Calculations on monoclinic Sc₄GeTe₃(010) in P2/c, monoclinic with r²SCAN yield an electron work function of 3.38 eV.
With r2SCAN+rVV10, we obtain for monoclinic Pd₇Mn₃(301̄) in C2/m, monoclinic an electron work function of 4.67 eV.
With r²SCAN, we obtain for the (10-10) surface of Ti3SiN2 in P63/mmc an electron work function of 3.35 eV.
With r²SCAN, we obtain for hexagonal Ta₃N(112̄2) in P6₃22, hexagonal an electron work function of 3.90 eV.
With r²SCAN, we obtain for the (105) surface of Fe3Pd8 in I4/mmm an electron work function of 4.50 eV.
With r²SCAN, we obtain for rhombohedral ordered Zr₀.₂₅Ti₀.₇₅N(011̄8) in R3̄m, rhombohedral an electron work function of 2.57 eV.
Calculations on orthorhombic PtHfSi(210) in Pnma, orthorhombic with r²SCAN yield an electron work function of 4.42 eV.
Calculations on tetragonal Mo₃Nb₄Ti(103) in P4/mmm, tetragonal with r²SCAN yield an electron work function of 4.34 eV.
Calculations on the (001) surface of Sc8C2N3 in C2/m with r²SCAN yield an electron work function of 4.33 eV.
With r²SCAN, we obtain for tetragonal Ni₄LiO₅(310) in I4/m, tetragonal an electron work function of 4.59 eV.
Calculations on hexagonal VHfB₄(112̄4) in P6/mmm, hexagonal with r²SCAN yield an electron work function of 4.26 eV.
With r2SCAN+rVV10, we obtain for orthorhombic In₂MgSr(102) in Pnma, orthorhombic an electron work function of 2.80 eV.
Calculations on hexagonal Al₃Ir(112̄0) in P6₃/mmc, hexagonal with r²SCAN yield an electron work function of 4.64 eV.
Calculations on cubic In₇Ni₃(111) in Im3̄m, cubic (non-spin-polarized) with r²SCAN yield an electron work function of 4.01 eV.
Calculations on the (301) surface of Ti2ReB2 in P4/mbm with r²SCAN yield an electron work function of 4.10 eV.
With r²SCAN, we obtain for hexagonal ZrHf₂N(101̄2) in P6₃/mmc, hexagonal an electron work function of 3.89 eV.